First-principles data

Ca3Ga2N4 in C2/c by HSE06 hybrid DFT => magnetic moment 0.00 Bohr magnetons per atom
rock salt cobaltous oxide by HSE06 hybrid DFT => calculated direct gap E$_{g}$^dir 4.24 eV, theoretical density 6.48 g/cc; vs lab value: density 6.438 g/cm³ (rock salt, 299 K, X-ray density)